First-principles data

With PBE+D3(BJ), we obtain for a neutral missing N atom (v(N)) (next to 2 B) in Al1 B2 N2 P1 [Cm, #8] (36 atoms per supercell, pure elements as reference) a defect formation energy of 3.1 eV.